{"formula": "C at the Σ17 (410)[001] symmetric tilt grain boundary in fcc Cu", "case": "interstitial, 3.79 solute atoms per nm²", "xc": "r²SCAN", "minimum C-Cu distance [Å]": 1.84, "Bader charge on the carbon solute [e]": -1.08, "additional expansion perpendicular to the boundary plane vs. the clean boundary [Å]": 0.14}